We ran LDA on wurtzite-type Al₀.₇₅Sc₀.₂₅N containing O at 6.25% of anion sites and charge-balancing cation vacancies at 2.08% of cation sites ((0001) film at +3% biaxial strain, one quasi-random Al35Sc12N45O3 cell) (remark: the same calculation in r2SCAN+rVV10 missed its lab check) and found that its electromechanical coupling factor kt² is 37.0 %.